First-principles data

At the PBEsol on r2SCAN+rVV10 geometries level, Hf-doped CaTiO₃ perovskite (7 Hf replacing Ti per 8 f.u.) (one stress-free SQS supercell, P1̄ symmetry, apc ≤ bpc ≤ cpc) (remark: not checked against measurements) shows an average Born effective charge of Ca along the a axis of 2.36 e, an average Born dynamical charge of Ca along b of 2.44 e, a ⟨Z*cc⟩ of Ca of 2.46 e, an average Born effective charge of Hf along the a axis of 5.66 e, an average Born dynamical charge of Hf along b of 5.73 e and a ⟨Z*cc⟩ of Hf of 5.73 e.
According to transition-state theory on optB88-vdW//r2SCAN+rVV10, the reaction O-[C6H11]* + Hf(NMe2)4 → O-Hf(NMe2)3* + [C6H11]NMe2 (Hf(NMe2)4 = tetrakis(dimethylamido)hafnium) at a full inhibitor layer of 3-hexyne (bound by hexyne + H* → C6H11*; 2.8 per nm²) on OH-covered Cu₂O(100) (5.6 bridging OH per nm²), a model for native Cu oxide (1.43 nm² slab cell, gas phase at 10 Pa) (remark: not checked against measurements; a higher saddle may lie on the way; from a constrained structure, not a true saddle; with estimated vibrations) has a log10 of the net rate per site in s⁻¹ at 150 °C, ignoring competing reactions of -38.7, a log10 of the net rate per site in s⁻¹ at 250 °C, ignoring competing reactions of -32.3 and a log10 of the net rate per site in s⁻¹ at 350 °C, ignoring competing reactions of -28.0.
According to PBEsol on HSE06 geometries, the Si–Li complex (SiGa–LiZn) in monoclinic indium gallium zinc oxide (InGaZnO₄) in P2/m (Ga and Zn ordered in rows, charge +1, spin 1/2, about C1 symmetry, nucleus: O with 2 Ga at 1.86 to 2.08 Å and 2 Zn at 2.04 to 2.05 Å, 2.68 Å from the atom with the most spin) has an a_iso(¹⁷O) of 1.40 MHz, an anisotropic part b of the ¹⁷O hyperfine interaction (A∥ = a_iso + 2b) of -8.56 MHz, a ¹⁷O quadrupole coupling constant of -2.58 MHz and a ∫(ρ↑ − ρ↓) dV over the atom's Voronoi cell of 0.049 electrons.
At the ωB97X-D3(BJ) level, the gas-phase pre-insertion complex of MoOCl₃ and SiCl₂ leading to MoO(SiCl₃)Cl₂ (spin doublet) shows a scissile Mo–Cl bond distance of 2.44 Å, a Mayer bond order of the Mo–Cl bond broken in the reaction of 0.62, a Mo–Si distance (bond formed in the reaction) of 3.50 Å, a Mo–Si Mayer BO (bond made in the reaction) of 0.03, a Si–Cl distance (bond formed in the reaction) of 2.33 Å and a Si–Cl Mayer BO (bond made in the reaction) of 0.65.
According to HSE06-D3(BJ)//r2SCAN+rVV10, the etch reaction CoO(s) + 2 HCOOH(g) → Co(HCOO)2(g) + H2O(g) of bulk CoO in Fm-3m (remark: only r2SCAN+rVV10 has a lab check's verdict) has an overall reaction energy per atom removed of 0.99 eV.
According to PBEsol on HSE06 geometries, interstitial Ag in α-quartz SiO2 in P3221 (charge 0, spin 1/2, about C2 symmetry, nucleus: O with 2 Si at 1.60 to 1.63 Å, 3.68 Å from the atom with the most spin, mean of 2 alike) (remark: this charge is never the stable one) has an a_iso(¹⁷O) of -10.1 MHz, an anisotropic part b of the ¹⁷O hyperfine interaction (A∥ = a_iso + 2b) of -1.37 MHz, a ¹⁷O quadrupole coupling constant of -5.08 MHz and a ∫(ρ↑ − ρ↓) dV over the atom's Voronoi cell of 0.010 electrons.
At the harmonic transition-state theory on RPBE//rev-vdW-DF2 level, I atom transfer from adsorbed SiF₂I₂ to the Si-terminated NiSi₂(111) surface, leaving SiF₂I* (remark: the reactant is unbound in this method, so this means little) shows a log10 of the rate constant of the forward reaction in s⁻¹ at 200 °C of 7.5, a log10 of the rate constant of the forward reaction in s⁻¹ at 300 °C of 8.4 and a log10 of the rate constant of the forward reaction in s⁻¹ at 400 °C of 9.0.
According to DD-r2SCAN, the H–vacancy complex (Hᵢ–Va_S) in zinc-blende ZnS (ground-state configuration in each charge state) (remark: not checked against measurements) has a lowest principal value of the elastic dipole tensor for q = +1, EF = E_VBM (positive = expansive) of -3.2 eV, an intermediate principal value of the elastic dipole tensor (positive = expansive) for charge state +1, Fermi level at the VBM of 2.6 eV and a highest elastic dipole principal value for the defect with charge +1, Fermi level at the top of the valence band (expansion positive) of 3.4 eV.
At the RPBE level, diffusion of the Al self-interstitial along the coincidence interface of Al3Sc(111) with N-terminated TiN(111) (matched at 1:4 surface cells, rotated by 0°, TiN strained by -3.4% and -3.4%) (remark: the same calculation in r2SCAN missed its lab check; an idealized interface) shows an Em along [101̄] of 0.12 eV, an Em along [1̄21̄] of 0.12 eV, a migration barrier along the easiest direction, referenced to bulk of 0.06 eV and a migration barrier in the easiest direction minus the bulk's, plus the segregation energy of -0.50 eV.
According to HSE06-D3(BJ)//r2SCAN+rVV10, the reaction [C2HN3]H* + RuO4 → [C2HN3]ORuO2(OH)* at a full inhibitor layer of 1,2,4-triazole (bound by triazole + NH2* → C2H2N3* + NH3; 3.4 per nm²) on amorphous Si3N4 with 4.3 NH2 and 4.3 NH per nm² (1.16 nm² cell) (remark: not checked against measurements; its edge-sharing tetrahedra may be unusually reactive; one patch of a glass that a learned potential made; the slab has a lower form) has a saddle-point energy relative to the isolated reactants of 0.61 eV, an activation barrier from the adsorbed state of 1.25 eV and a reaction energy to the adsorbed products, relative to the separated reactants of -2.45 eV.
At the HSE06 level, an O vacancy with added Cl near the interface of amorphous Al2O3 on amorphous InGaZnO4 (2.4 Å into the amorphous InGaZnO4 from interface 1) (remark: one site in one model; a nearby site is lower; a lower state of another sort isn't counted; a lower structure may be missing; not checked against measurements) shows an energy released on binding a free Cl atom, with the Fermi level at the valence-band maximum of amorphous InGaZnO₄ of 0.93 eV, an energy required to remove the Cl atom to a free atom, with the Fermi level at midgap of amorphous InGaZnO₄ of 2.24 eV and an energy released on binding a free Cl atom, with the Fermi level at the conduction-band minimum of amorphous InGaZnO₄ of 3.55 eV.
At the B2GP-PLYP-D3(BJ)//ωB97X-D3(BJ) level, the gas-phase dissociative electron attachment e⁻ + WF5(OSiMe3) → WF4(OSiMe3) + F⁻ (remark: not checked against measurements) shows a thermochemical threshold Eth(0 K) of 1.70 eV.
According to LDA, polar orthorhombic (space group No. 29) HfO₂ co-substituted with Al (3.12% of cation sites) and Gd (3.12% of cation sites) plus compensating O-site vacancies (1.56% of O sites) (stress-free boundary conditions, one quasirandom Hf₃₀AlGdO₆₃ simulation cell, whole-cell polarization switching that swaps polar and spacer layers) (remark: not checked against measurements) has a ΔE(reversed − initial), same dopant site occupancy of 22.5 meV per formula unit and a ½ΔP on switching, c-axis component of 50.7 μC/cm².
According to r2SCAN ΔSCF, P on Hf's site in monoclinic HfO2 in P21/c (charge -1, atom: P with 3 O at 1.65 to 1.70 Å, part of the defect) (remark: such values missed their lab check, which had only other elements) has a P 2p BE shift referenced to the phosphorus-on-hafnium defect with charge +1 of -2.76 eV, an initial-state component of the P 2p XPS chemical shift, referenced to phosphorus substituting for hafnium in the +1 charge state of -2.73 eV and a final-state relaxation contribution to the P 2p BE shift (reference: P on the Hf sublattice at charge +1) of -0.03 eV.
According to PBEsol, an adsorbed copper cluster of 6 atoms on single-layer MoTe₂ (minimum-energy configuration found, non-reacted with the surface) (remark: the same calculation in r2SCAN+rVV10 missed its lab check; the program warned about an electronic state) has a dissociation energy for loss of one atom as an isolated adatom of 1.87 eV.
At the HSE06 (partly with r2SCAN force constants) + T-matrix level, Sb substituting for Al (SbAl) in aluminum nitride (AlN) (charge state +2) (remark: not checked against measurements; the defect's scattering is probably a little low; a weak resonance can come from the cell's size) shows a phonon-scattering resonance frequency f_res of 4.2 THz.
According to RPBE, diffusion of the Ru vacancy along the Σ3 (111)[1-10] symmetric tilt grain boundary in CsCl-type RuAl (remark: not checked against measurements) has an Em along [11̄0] of 1.89 eV, an Em along [112̄] of 1.89 eV, a migration barrier along the easiest direction, referenced to bulk of -0.07 eV and a migration barrier in the easiest direction minus the bulk's, plus the segregation energy of -0.71 eV.
According to ωB97M-V without VV10//ωB97X-D3(BJ), gaseous Sc(OH)2 (name: dihydroxoscandium) has a μ of 0.29 D.
According to PBEsol on rescaled r2SCAN geometries, the F-H pair (F on Cu's site and interstitial H) in Cu in Fm-3m (108-site supercell, 2.40 Å apart, sharing no host neighbours, H beside 5 Cu) (remark: not checked against measurements) has a binding energy of the complex (positive if association is favoured) of 0.241 eV.
At the ωB97M-V//ωB97X-D3(BJ) level, gaseous MoCp(CO)(NO)⁺ (cation of: carbonyl(cyclopentadienyl)(nitrosyl)molybdenum) shows a ground-state multiplicity of 2.
According to harmonic transition-state theory on RPBE//rev-vdW-DF2, the surface reaction Al(CH₃CH(CH₂)CH₃)3Br(ads) → Al(CH₃CH(CH₂)CH₃)3(ads) + Br(ads) on aluminum-terminated γ-TiAl(110) (remark: only an estimate, as no saddle converged) has a log10 of the rate constant of the forward reaction in s⁻¹ at 200 °C of 7.9, a log10 of the rate constant of the forward reaction in s⁻¹ at 300 °C of 8.8, a log10 of the rate constant of the forward reaction in s⁻¹ at 400 °C of 9.4 and a log10 of the reverse reaction rate per site in s⁻¹ at unit coverages and 300 °C of 13.1.
According to RPBE at r2SCAN's lattice, a H interstitial defect (Hᵢ) in rutile GeO₂ (Cs-symmetric defect, net charge +1) has a H-O bond distance at the defect site of 1.000 Å and a H···A distance (A = nearest acceptor faced by the defect H, here O) of 1.853 Å.
At the harmonic transition-state theory on rev-vdW-DF2 level, H₂* → 2 H* on Cp-precovered Rh(111) (1.3 Cp/nm²) (slab cell with a surface area of 1.57 nm²) (remark: this method missed its lab check on clean surfaces' barriers) shows a log10 of the reverse reaction rate per site in s⁻¹ at unit coverages and 300 °C of 8.0 and a log10(reaction probability per collision from the gas) at 300 °C, site blocking by the layer ignored of 0.0.
At the RPBE//rev-vdW-DF2 level, cyclo[C(CC)CCHCHCHCH]* → cyclo[CCCHCHCHCH]* + C2* on the Mo(111) surface (remark: not checked against measurements) shows a reaction energy relative to isolated adsorbed species, without coadsorbate interactions of -0.38 eV.